Relaxed structures from a DFT study of an N vacancy near the interface of h-BN on monolayer WSe2

They can include metastable forms and reference structures, such as a clean host or a free molecule. Learned potentials proposed many of the starting structures, and made any amorphous part.

A periodic cell (B168N167Se64W32, charge +1), relaxed in HSE06+D3(BJ):
431
Lattice="13.1978 11.4296 0 -13.1978 11.4296 0 0 0 16.7688" pbc="T T T"
Se -3.591 3.506 1.591
Se -0.289 3.506 1.591
Se 3.007 3.506 1.591
Se -5.234 6.364 1.591
Se -1.939 6.359 1.591
Se 1.364 6.364 1.591
Se 4.66 6.359 1.591
Se -10.187 9.22 1.592
Se -6.891 9.22 1.591
Se -3.588 9.22 1.591
Se -0.292 9.221 1.591
Se 3.01 9.221 1.592
Se 6.307 9.221 1.592
Se 9.609 9.221 1.592
Se -11.838 12.074 1.591
Se -8.534 12.078 1.592
Se -5.238 12.074 1.591
Se -1.935 12.078 1.592
Se 1.361 12.074 1.591
Se 4.664 12.079 1.591
Se 7.959 12.075 1.591
Se 11.263 12.079 1.592
Se -6.888 14.935 1.592
Se -3.591 14.935 1.592
Se -0.288 14.935 1.592
Se 3.008 14.936 1.591
Se 6.31 14.936 1.591
Se -5.235 17.793 1.592
Se -1.939 17.789 1.591
Se 1.365 17.793 1.592
Se 4.66 17.789 1.591
Se -0.292 20.651 1.592
W -1.94 2.555 3.24
W 1.359 2.551 3.239
W -3.588 5.41 3.239
W -0.287 5.41 3.239
W 3.01 5.409 3.239
W -8.539 8.265 3.24
W -5.239 8.269 3.239
W -1.94 8.265 3.239
W 1.36 8.269 3.24
W 4.659 8.266 3.24
W 7.959 8.269 3.24
W -10.186 11.125 3.24
W -6.888 11.124 3.239
W -3.586 11.125 3.239
W -0.288 11.124 3.239
W 3.013 11.125 3.24
W 6.311 11.125 3.24
W 9.611 11.126 3.24
W -8.539 13.984 3.239
W -5.24 13.98 3.239
W -1.939 13.983 3.24
W 1.36 13.98 3.24
W 4.66 13.984 3.24
W 7.958 13.981 3.24
W -6.886 16.84 3.24
W -3.588 16.839 3.24
W -0.287 16.84 3.24
W 3.011 16.839 3.24
W 6.312 16.84 3.24
W -1.94 19.695 3.24
W 1.36 19.699 3.24
W -0.289 22.554 3.24
Se -3.591 3.506 4.888
Se -0.289 3.506 4.887
Se 3.007 3.506 4.887
Se -5.234 6.364 4.888
Se -1.939 6.359 4.888
Se 1.364 6.364 4.887
Se 4.66 6.359 4.888
Se -10.187 9.22 4.887
Se -6.891 9.22 4.888
Se -3.588 9.22 4.887
Se -0.292 9.221 4.888
Se 3.01 9.221 4.887
Se 6.307 9.221 4.888
Se 9.609 9.221 4.887
Se -11.838 12.074 4.888
Se -8.534 12.078 4.887
Se -5.238 12.074 4.888
Se -1.935 12.078 4.887
Se 1.361 12.074 4.888
Se 4.664 12.079 4.888
Se 7.959 12.075 4.888
Se 11.263 12.079 4.888
Se -6.888 14.935 4.887
Se -3.591 14.935 4.887
Se -0.288 14.935 4.887
Se 3.008 14.936 4.888
Se 6.31 14.936 4.888
Se -5.235 17.793 4.888
Se -1.939 17.789 4.888
Se 1.365 17.793 4.888
Se 4.66 17.789 4.888
Se -0.292 20.651 4.888
B 0.232 1.152 8.28
N 1.647 1.424 8.297
B -2.124 1.968 8.296
N -0.71 2.239 8.282
B 2.118 2.784 8.293
N -3.066 3.055 8.302
B -0.239 3.6 8.275
N 1.176 3.873 8.28
B -2.596 4.416 8.281
B 4.002 4.416 8.286
N -1.182 4.689 8.279
B -4.953 5.233 8.281
B 1.645 5.233 8.282
N -3.538 5.505 8.271
N 3.061 5.505 8.276
B -0.711 6.05 8.292
B 5.887 6.05 8.303
N -5.896 6.321 8.303
N 0.703 6.321 8.303
B -3.066 6.866 8.28
B 3.531 6.866 8.283
N -1.652 7.139 8.296
N 4.947 7.138 8.306
B -5.424 7.681 8.296
B 1.175 7.681 8.296
B 7.775 7.683 8.306
N -4.01 7.954 8.281
N 2.59 7.953 8.283
B -7.78 8.499 8.292
B -1.18 8.498 8.291
B 5.418 8.499 8.296
N -6.365 8.77 8.302
N 0.234 8.77 8.302
N 6.833 8.77 8.311
B -10.137 9.315 8.275
B -3.538 9.314 8.275
B 3.061 9.314 8.276
B 9.661 9.317 8.28
N -8.723 9.588 8.279
N -2.123 9.587 8.278
N 4.476 9.586 8.281
B -5.895 10.13 8.282
B 0.705 10.13 8.281
B 7.303 10.132 8.284
N -11.08 10.404 8.28
N -4.481 10.404 8.28
N 2.119 10.403 8.28
N 8.717 10.404 8.284
B -8.253 10.948 8.282
B -1.652 10.946 8.282
B 4.946 10.948 8.282
B 11.545 10.95 8.283
N -6.837 11.22 8.275
N -0.238 11.219 8.273
N 6.361 11.219 8.274
B -10.609 11.765 8.293
B -4.009 11.763 8.295
B 2.59 11.764 8.293
B 9.188 11.766 8.294
N -9.195 12.036 8.305
N -2.596 12.036 8.307
N 4.003 12.035 8.304
N 10.601 12.036 8.305
B -6.366 12.58 8.284
B 0.235 12.579 8.281
B 6.832 12.582 8.281
N -4.951 12.854 8.306
N 1.648 12.853 8.298
N 8.246 12.854 8.298
B -8.724 13.396 8.299
B -2.122 13.394 8.3
B 4.475 13.396 8.296
N -7.309 13.669 8.291
N -0.71 13.668 8.286
N 5.889 13.668 8.282
B -4.479 14.212 8.302
B 2.12 14.213 8.293
B 8.718 14.215 8.292
N -9.665 14.485 8.306
N -3.065 14.485 8.317
N 3.533 14.485 8.302
B -6.839 15.029 8.286
B -0.237 15.028 8.278
B 6.361 15.03 8.275
N -5.423 15.302 8.302
N 1.176 15.302 8.281
N 7.775 15.302 8.279
B -2.593 15.845 8.292
B 4.004 15.846 8.281
N -7.78 16.118 8.294
N -1.181 16.118 8.289
N 5.417 16.119 8.279
B -4.952 16.663 8.296
B 1.647 16.663 8.282
N -3.538 16.934 8.296
N 3.061 16.935 8.273
B -0.709 17.48 8.297
B 5.889 17.48 8.293
N -5.895 17.75 8.327
N 0.703 17.751 8.306
B -3.065 18.297 8.291
B 3.533 18.296 8.28
N -1.652 18.569 8.307
N 4.946 18.569 8.297
B 1.176 19.112 8.297
N -4.009 19.383 8.297
N 2.589 19.383 8.282
B -1.18 19.93 8.296
N 0.234 20.2 8.304
N -2.124 21.017 8.284
B 0.704 21.561 8.282
N -0.239 22.65 8.273
N 0.235 1.147 11.624
N -2.123 1.963 11.624
B -0.708 2.237 11.624
N 2.125 2.783 11.624
B -3.066 3.054 11.624
N -0.234 3.598 11.624
B 1.179 3.871 11.624
N -2.594 4.415 11.624
N 4.015 4.418 11.624
B -1.179 4.688 11.624
B 5.413 4.687 11.624
N -4.952 5.232 11.624
N 1.654 5.233 11.624
B -3.537 5.505 11.624
B 3.064 5.506 11.624
N -0.706 6.05 11.624
N 5.929 6.031 11.624
B -5.895 6.321 11.624
B 0.707 6.322 11.623
N -3.066 6.868 11.624
N 3.55 6.861 11.624
B -1.652 7.138 11.623
B 4.958 7.136 11.624
N 7.786 7.639 11.624
N -5.423 7.684 11.624
N 1.183 7.682 11.623
B -4.009 7.957 11.624
B 2.596 7.953 11.624
B 9.19 7.958 11.624
N -7.78 8.5 11.624
N -1.18 8.501 11.623
N 5.426 8.488 11.624
B -6.366 8.771 11.624
B 0.235 8.771 11.623
B 6.83 8.758 11.624
N -10.137 9.314 11.624
N -3.539 9.322 11.624
N 3.065 9.312 11.624
N 9.656 9.303 11.624
B -8.722 9.587 11.624
B -2.124 9.589 11.623
B 4.475 9.586 11.624
N -5.894 10.138 11.624
N 0.704 10.134 11.623
N 7.305 10.112 11.624
B -11.079 10.402 11.624
B -4.482 10.41 11.624
B 2.118 10.404 11.624
B 8.715 10.4 11.624
N 4.947 10.942 11.624
N 11.544 10.94 11.624
N -8.248 10.952 11.624
N -1.656 10.954 11.623
B -6.837 11.221 11.624
B -0.24 11.222 11.624
B 6.36 11.212 11.624
N -10.603 11.765 11.624
N -4.014 11.782 11.624
N 2.588 11.764 11.624
N 9.187 11.756 11.624
B -9.189 12.038 11.624
B -2.598 12.038 11.624
B 4.002 12.035 11.624
B 10.602 12.033 11.624
N -6.362 12.593 11.624
N 0.227 12.585 11.624
N 6.831 12.572 11.624
B 8.245 12.849 11.624
B -11.548 12.851 11.624
B -4.958 12.864 11.624
B 1.644 12.854 11.624
N -8.708 13.407 11.624
N -2.132 13.406 11.624
N 4.472 13.395 11.624
B -7.298 13.674 11.624
B -0.712 13.672 11.624
B 5.888 13.665 11.624
N 2.11 14.216 11.624
N 8.717 14.209 11.624
N -4.486 14.258 11.624
B -9.662 14.484 11.624
B -3.064 14.482 11.624
B 3.529 14.485 11.624
N -0.257 15.037 11.624
N 6.359 15.026 11.624
N -6.806 15.061 11.624
B -5.419 15.316 11.624
B 1.168 15.305 11.624
B 7.774 15.3 11.624
N 4 15.845 11.624
N -2.639 15.857 11.624
B -1.193 16.125 11.624
B 5.417 16.116 11.624
N 1.64 16.663 11.624
B -3.554 16.932 11.624
B 3.059 16.934 11.624
N -0.724 17.476 11.624
N 5.888 17.478 11.624
B -5.886 17.74 11.624
B 0.702 17.75 11.624
N -3.103 18.268 11.624
N 3.53 18.295 11.624
B -1.66 18.557 11.624
B 4.946 18.566 11.624
N 1.17 19.108 11.624
B 2.589 19.383 11.624
N -1.194 19.915 11.624
B 0.229 20.195 11.624
B -2.124 21.013 11.624
N 0.702 21.555 11.624
B -0.238 22.646 11.624
N -3.065 3.055 14.946
B 5.888 6.05 14.945
N -5.896 6.321 14.945
N 0.704 6.321 14.944
N 4.947 7.138 14.942
B 7.775 7.683 14.942
N -6.365 8.77 14.945
N 0.235 8.769 14.945
N 6.834 8.77 14.937
N -9.195 12.036 14.943
N -2.595 12.035 14.94
N 4.004 12.035 14.944
N 10.602 12.036 14.944
N -4.951 12.854 14.942
N 1.648 12.853 14.95
B -8.724 13.395 14.949
B -2.122 13.394 14.947
B -4.479 14.211 14.946
N -9.664 14.485 14.941
N -3.065 14.484 14.931
N 3.534 14.484 14.946
N -5.422 15.302 14.946
N -5.895 17.75 14.921
N 0.703 17.75 14.942
N -1.652 18.568 14.941
N 0.234 20.2 14.944
B 0.233 1.151 14.968
B -2.124 1.967 14.952
N -0.71 2.239 14.966
B 2.118 2.784 14.955
B -0.239 3.6 14.972
N 1.176 3.872 14.968
B -2.595 4.416 14.967
B 4.002 4.415 14.962
N -1.181 4.689 14.969
B -4.952 5.233 14.966
B 1.645 5.233 14.965
N -3.538 5.505 14.976
N 3.061 5.504 14.971
B -0.71 6.049 14.955
B -3.066 6.865 14.968
B 3.532 6.865 14.965
N -1.652 7.139 14.951
B -5.423 7.681 14.952
B 1.175 7.681 14.951
N -4.009 7.953 14.966
N 2.59 7.953 14.964
B -7.779 8.498 14.956
B -1.18 8.498 14.956
B 5.418 8.499 14.952
B -10.137 9.315 14.973
B -3.537 9.314 14.972
B 3.061 9.314 14.972
B 9.661 9.317 14.968
N -8.722 9.587 14.969
N -2.123 9.587 14.968
N 4.476 9.586 14.966
B -5.894 10.13 14.966
B 0.705 10.13 14.966
B 7.304 10.132 14.964
N -11.08 10.404 14.969
N -4.48 10.404 14.967
N 2.119 10.403 14.968
N 8.717 10.403 14.964
B -8.252 10.947 14.966
B -1.652 10.946 14.965
B 4.947 10.948 14.966
B 11.545 10.949 14.966
N -6.837 11.22 14.973
N -0.238 11.219 14.974
N 6.361 11.219 14.974
B -10.609 11.765 14.955
B -4.009 11.763 14.952
B 2.59 11.764 14.955
B 9.189 11.766 14.954
B -6.366 12.579 14.964
B 0.235 12.579 14.967
B 6.833 12.581 14.968
N -11.551 12.854 14.95
N 8.246 12.854 14.95
B 4.476 13.396 14.952
N -7.308 13.668 14.957
N -0.709 13.668 14.962
N 5.889 13.668 14.966
B 2.12 14.213 14.956
B 8.718 14.214 14.956
B -6.838 15.028 14.963
B -0.237 15.028 14.97
B 6.361 15.03 14.973
N 1.176 15.301 14.967
N 7.775 15.302 14.969
B -2.593 15.844 14.957
B 4.005 15.845 14.967
N -7.78 16.118 14.954
N -1.181 16.118 14.959
N 5.418 16.118 14.969
B -4.952 16.662 14.952
B 1.648 16.662 14.966
N -3.538 16.934 14.953
N 3.061 16.934 14.976
B -0.709 17.479 14.951
B 5.889 17.479 14.955
B -3.065 18.297 14.958
B 3.533 18.295 14.968
N 4.947 18.569 14.951
B 1.176 19.111 14.951
N -4.009 19.383 14.952
N 2.589 19.383 14.966
B -1.179 19.93 14.953
N -2.123 21.017 14.965
B 0.705 21.561 14.967
N -0.238 22.649 14.976

A periodic cell (B168N167Se64W32, net moment 1 μB), relaxed in HSE06+D3(BJ):
431
Lattice="13.1978 11.4296 0 -13.1978 11.4296 0 0 0 16.7688" pbc="T T T"
Se -3.576 3.568 1.59
Se -0.273 3.568 1.59
Se 3.023 3.57 1.588
Se -5.219 6.425 1.589
Se -1.922 6.421 1.591
Se 1.38 6.427 1.592
Se 4.676 6.422 1.592
Se -10.172 9.281 1.587
Se -6.874 9.282 1.586
Se -3.571 9.281 1.589
Se -0.274 9.284 1.593
Se 3.027 9.283 1.595
Se 6.322 9.284 1.593
Se 9.625 9.282 1.591
Se -11.822 12.136 1.587
Se -8.519 12.141 1.585
Se -5.221 12.136 1.586
Se -1.917 12.141 1.591
Se 1.378 12.136 1.595
Se 4.679 12.14 1.594
Se 7.975 12.135 1.591
Se 11.278 12.141 1.589
Se -6.871 14.998 1.587
Se -3.573 14.999 1.589
Se -0.271 14.997 1.593
Se 3.024 14.997 1.593
Se 6.325 14.996 1.592
Se 4.676 17.849 1.59
Se -5.218 17.857 1.591
Se -1.922 17.85 1.591
Se 1.38 17.854 1.591
Se -0.276 20.712 1.589
W -1.923 2.616 3.238
W 1.376 2.612 3.236
W -3.572 5.472 3.238
W -0.271 5.472 3.239
W 3.027 5.472 3.239
W -8.522 8.327 3.236
W -5.222 8.331 3.236
W -1.924 8.327 3.239
W 1.376 8.331 3.242
W 4.675 8.328 3.242
W 7.975 8.331 3.24
W -10.169 11.187 3.234
W -6.872 11.186 3.233
W -3.57 11.187 3.236
W -0.273 11.187 3.242
W 3.029 11.187 3.243
W 6.326 11.187 3.242
W 9.628 11.187 3.239
W -8.522 14.046 3.234
W -5.223 14.042 3.235
W -1.923 14.046 3.239
W 1.376 14.042 3.243
W 4.676 14.046 3.242
W 7.975 14.042 3.24
W -6.869 16.902 3.238
W -3.572 16.901 3.239
W -0.271 16.902 3.24
W 3.027 16.901 3.24
W 6.328 16.902 3.239
W -1.924 19.757 3.239
W 1.376 19.761 3.237
W -0.273 22.616 3.236
Se -3.574 3.569 4.887
Se -0.272 3.566 4.886
Se 3.025 3.567 4.885
Se -5.219 6.427 4.886
Se -1.923 6.421 4.888
Se 1.38 6.425 4.889
Se 4.677 6.419 4.888
Se -10.17 9.283 4.884
Se -6.875 9.285 4.883
Se -3.573 9.282 4.885
Se -0.277 9.283 4.89
Se 3.027 9.281 4.891
Se 6.324 9.283 4.89
Se 9.626 9.282 4.887
Se -11.82 12.135 4.884
Se -8.518 12.14 4.881
Se -5.224 12.135 4.882
Se -1.921 12.141 4.887
Se 1.376 12.136 4.891
Se 4.68 12.141 4.891
Se 7.977 12.136 4.888
Se 11.28 12.141 4.886
Se -6.872 14.995 4.883
Se -3.577 14.998 4.886
Se -0.274 14.997 4.889
Se 3.024 14.999 4.89
Se 6.327 14.998 4.888
Se -5.219 17.855 4.887
Se -1.923 17.851 4.888
Se 1.38 17.857 4.888
Se 4.677 17.852 4.887
Se -0.275 20.714 4.886
N -6.842 11.208 8.249
B -6.37 12.569 8.25
N -7.314 13.657 8.245
B -6.842 15.018 8.236
N -5.428 15.289 8.221
B 0.229 1.14 8.276
B -2.128 1.955 8.291
N -0.714 2.227 8.276
B 2.115 2.773 8.289
N -3.07 3.044 8.297
B -0.243 3.589 8.276
N 1.172 3.861 8.279
B -2.6 4.405 8.281
B 4 4.405 8.272
N -1.186 4.678 8.28
B -4.957 5.222 8.281
B 1.642 5.222 8.286
N -3.542 5.494 8.27
N 3.057 5.494 8.274
B -0.714 6.038 8.298
B 5.885 6.038 8.283
N -5.9 6.31 8.299
N 0.699 6.31 8.308
B -3.07 6.854 8.281
B 3.529 6.854 8.288
N -1.657 7.127 8.302
N 4.943 7.127 8.303
B -5.428 7.67 8.29
B 1.171 7.67 8.304
B 7.77 7.669 8.289
N -4.014 7.942 8.277
N 2.586 7.942 8.291
B -7.784 8.487 8.287
B -1.185 8.487 8.298
B 5.414 8.487 8.298
N -6.37 8.758 8.291
N 0.229 8.758 8.308
N 6.828 8.758 8.3
B -10.142 9.303 8.27
B -3.542 9.303 8.272
B 3.057 9.303 8.287
B 9.655 9.303 8.269
N -8.727 9.575 8.269
N -2.128 9.576 8.279
N 4.471 9.576 8.287
B -5.899 10.119 8.266
B 0.7 10.119 8.291
B 7.299 10.119 8.28
N -11.084 10.392 8.272
N -4.485 10.392 8.267
N 2.114 10.392 8.291
N 8.712 10.393 8.273
B -8.257 10.936 8.265
B -1.657 10.936 8.283
B 4.942 10.936 8.288
B 11.54 10.936 8.274
N -0.243 11.208 8.279
N 6.356 11.208 8.272
B -10.613 11.753 8.285
B -4.014 11.753 8.277
B 2.585 11.753 8.305
B 9.184 11.753 8.289
N -9.2 12.024 8.286
N -2.601 12.025 8.295
N 3.998 12.024 8.309
N 10.597 12.025 8.294
B 0.229 12.569 8.29
B 6.828 12.569 8.281
N -11.555 12.842 8.293
N -4.956 12.842 8.267
N 1.643 12.842 8.31
N 8.242 12.842 8.296
B -8.727 13.385 8.274
B -2.129 13.385 8.289
B 4.47 13.385 8.3
N -0.714 13.657 8.286
N 5.884 13.657 8.281
B -4.484 14.202 8.255
B 2.114 14.202 8.303
B 8.713 14.202 8.291
N -9.669 14.473 8.289
N -3.07 14.473 8.281
N 3.529 14.473 8.307
B -0.243 15.019 8.283
B 6.356 15.018 8.277
N 1.171 15.291 8.289
N 7.77 15.291 8.278
B -2.601 15.835 8.271
B 3.999 15.834 8.286
N -7.785 16.107 8.258
N -1.186 16.107 8.282
N 5.413 16.107 8.281
B -4.957 16.65 8.261
B 1.642 16.651 8.289
N -3.542 16.923 8.254
N 3.056 16.923 8.276
B -0.715 17.468 8.296
B 5.884 17.468 8.294
N -5.9 17.739 8.285
N 0.698 17.739 8.306
B -3.071 18.283 8.274
B 3.528 18.284 8.282
N -1.657 18.557 8.296
N 4.942 18.557 8.297
B 1.171 19.1 8.295
N -4.014 19.372 8.272
N 2.585 19.372 8.278
B -1.185 19.917 8.289
N 0.229 20.188 8.296
N -2.128 21.006 8.27
B 0.7 21.549 8.275
N -0.243 22.638 8.264
B -5.41 15.337 11.355
N -4.491 14.246 11.517
N -6.808 15.05 11.516
N 0.237 1.155 11.617
N -2.122 1.973 11.617
B -0.706 2.245 11.619
N 2.13 2.788 11.622
B -3.066 3.061 11.62
N -0.23 3.605 11.626
B 1.187 3.876 11.631
N -2.592 4.422 11.624
N 4.028 4.418 11.643
B -1.175 4.693 11.627
N -4.954 5.236 11.623
N 1.665 5.235 11.644
B -3.537 5.509 11.624
N -0.699 6.053 11.631
B -5.899 6.323 11.622
B 0.719 6.322 11.639
N -3.064 6.871 11.624
B -1.646 7.141 11.628
N 7.802 7.646 11.599
N -5.425 7.685 11.619
N 1.199 7.68 11.642
B -4.009 7.959 11.621
B 9.193 7.972 11.587
N -7.785 8.499 11.615
N -1.172 8.502 11.629
B 6.852 8.743 11.613
B -6.369 8.772 11.614
B 0.247 8.769 11.636
N -10.144 9.313 11.616
N -3.537 9.322 11.62
N 3.076 9.308 11.648
N 9.661 9.326 11.584
B -8.728 9.587 11.612
B -2.12 9.591 11.625
B 4.491 9.574 11.644
B 11.072 9.594 11.594
N -5.896 10.135 11.604
N 0.709 10.133 11.638
N 7.31 10.116 11.603
B -11.084 10.404 11.615
B -4.482 10.412 11.61
B 2.126 10.399 11.642
B 8.718 10.409 11.596
N -8.251 10.949 11.603
N 4.95 10.94 11.629
N -1.655 10.954 11.628
N 11.546 10.954 11.604
B -6.838 11.223 11.59
B -0.24 11.223 11.638
B 6.364 11.21 11.617
B 12.96 11.224 11.611
N -10.605 11.766 11.614
N -4.015 11.778 11.604
N 2.587 11.764 11.639
N 9.187 11.77 11.606
B -9.189 12.042 11.607
B -2.601 12.045 11.622
B 4.002 12.032 11.632
B 10.603 12.042 11.609
N -6.364 12.587 11.561
N 0.221 12.587 11.649
N 6.829 12.576 11.618
B -11.545 12.857 11.617
B -4.957 12.87 11.564
B 1.637 12.854 11.644
B 8.243 12.856 11.615
N -8.708 13.405 11.602
N -2.141 13.41 11.645
N 4.465 13.396 11.629
B -7.293 13.68 11.563
B 5.882 13.667 11.624
N 2.095 14.22 11.643
N 8.715 14.218 11.619
B -9.652 14.49 11.619
B -3.088 14.499 11.634
B 3.515 14.486 11.634
N 6.353 15.029 11.624
B 7.77 15.305 11.622
N 3.989 15.846 11.631
B -7.753 16.118 11.632
B 5.407 16.118 11.626
N 1.622 16.664 11.643
B 3.042 16.934 11.633
N 5.882 17.479 11.623
B 0.676 17.749 11.639
N -3.116 18.284 11.595
N 3.519 18.294 11.626
B -1.691 18.558 11.609
B 4.937 18.567 11.622
N 1.158 19.108 11.623
B 2.575 19.382 11.622
N -1.202 19.921 11.599
B 0.216 20.197 11.612
N 0.697 21.559 11.613
B 3.084 5.503 11.657
N 5.989 6.013 11.73
N 3.581 6.854 11.669
B 5.012 7.11 11.689
B 2.621 7.943 11.653
N 5.443 8.481 11.655
B -0.729 13.677 11.66
N -0.287 15.046 11.669
B 1.139 15.308 11.652
N -2.699 15.878 11.73
B -1.254 16.135 11.687
B -3.701 16.96 11.732
N -0.747 17.479 11.651
B -5.754 17.674 11.734
N 1.647 1.43 14.944
B -2.125 1.973 14.948
N -3.066 3.061 14.945
N 3.533 3.061 14.945
N -5.897 6.327 14.944
N -8.252 7.145 14.946
B -5.424 7.687 14.947
B -7.78 8.505 14.947
N -6.366 8.776 14.939
B -10.609 11.771 14.945
B -4.011 11.771 14.946
B 9.187 11.771 14.949
N -9.196 12.042 14.935
N -2.597 12.042 14.947
N 10.601 12.042 14.94
N -4.952 12.86 14.936
N 8.245 12.86 14.946
B -8.723 13.403 14.943
N 0.233 20.206 14.945
B 0.233 1.157 14.961
N -0.711 2.245 14.964
B 2.118 2.79 14.953
B -0.239 3.606 14.971
N 1.175 3.878 14.972
B -2.596 4.422 14.965
B 4.003 4.422 14.971
N -1.182 4.695 14.97
N 5.417 4.695 14.976
B -4.953 5.239 14.964
B 1.646 5.239 14.973
N -3.539 5.511 14.976
N 3.06 5.511 14.987
B -0.711 6.056 14.957
B 5.888 6.056 14.97
N 0.702 6.327 14.954
N 7.301 6.328 14.974
B -3.067 6.872 14.966
B 3.532 6.872 14.98
N -1.653 7.145 14.951
N 4.946 7.145 14.966
B 1.175 7.688 14.962
B 7.774 7.687 14.969
N -4.01 7.96 14.964
N 2.589 7.96 14.98
N 9.188 7.96 14.977
B -1.181 8.505 14.958
B 5.418 8.505 14.968
N 0.233 8.776 14.955
N 6.832 8.776 14.958
B -10.138 9.321 14.965
B -3.539 9.321 14.967
B 3.06 9.321 14.983
B 9.659 9.32 14.972
N -8.723 9.593 14.96
N -2.124 9.593 14.97
N 4.475 9.594 14.98
N 11.074 9.593 14.965
B -5.895 10.137 14.954
B 0.703 10.137 14.975
B 7.303 10.137 14.969
N -11.081 10.41 14.961
N -4.482 10.41 14.96
N 2.117 10.41 14.979
N 8.716 10.41 14.966
B -8.253 10.954 14.953
B -1.654 10.954 14.969
B 4.945 10.954 14.972
B 11.544 10.954 14.959
N -6.838 11.226 14.961
N -0.239 11.226 14.985
N 6.36 11.226 14.979
N 12.959 11.226 14.97
B 2.588 11.771 14.963
N 4.002 12.042 14.953
B -6.366 12.587 14.951
B 0.232 12.587 14.977
B 6.832 12.587 14.966
N 1.646 12.86 14.96
B -2.125 13.403 14.96
B 4.474 13.402 14.957
N -7.309 13.675 14.954
N -0.711 13.674 14.98
N 5.888 13.675 14.969
B -4.481 14.221 14.951
B 2.118 14.22 14.964
B 8.717 14.22 14.952
N -3.066 14.491 14.956
N 3.532 14.491 14.954
B -6.837 15.036 14.967
B -0.239 15.036 14.986
B 6.36 15.036 14.971
N -5.423 15.309 14.966
N 1.175 15.308 14.981
N 7.774 15.308 14.968
B -2.596 15.852 14.984
B 4.003 15.852 14.97
N -1.182 16.125 14.987
N 5.417 16.125 14.969
B -4.953 16.67 14.976
B 1.646 16.669 14.974
N -3.538 16.941 15.006
N 3.06 16.941 14.981
B -0.711 17.485 14.966
B 5.888 17.485 14.952
N 0.702 17.757 14.953
B -3.067 18.301 14.984
B 3.532 18.302 14.966
N -1.653 18.575 14.959
B 1.175 19.117 14.953
N 2.589 19.389 14.965
B -1.181 19.934 14.955
B 0.704 21.567 14.96
